First-principles data

| crystal | symmetry | case | theory | remark | formation enthalpy [eV] |
|---|---|---|---|---|---|
| rhombohedral Mg3Y2Cu | R-3m | Mg(Cu)^{×} defect, 24-atom cell, from the pure elements | LDA+SOC | doubtful: it includes the strain energy of another functional's geometry | -0.46 |